First-principles data

Formula, Space group, System, Functional, Remark, Density of states within about 0.4 eV of the Fermi level [states/eV per atom]
Ga₉In₂Zn₁₀Cu₃La₆, P1, middle pair, r2SCAN meta-GGA, "doubtful: the average over energy may be far from the value at the Fermi level itself, and can even change the other way", 0.360